{"compound": "the gas-phase dissociative ionization e⁻ + CNMe → CN⁺ + CH3 + 2 e⁻", "system": "parent molecule: methyl isocyanide", "method": "r²SCAN-D4//ωB97X-D3(BJ)", "thermochemical threshold E_th(0 K) [eV]": 17.91}